formula  symmetry  functional  density of states N(E) averaged over approximately EF ± 0.2 eV [states/eV per atom]
TaNb3Pd2Si4  Cm  GAM  0.308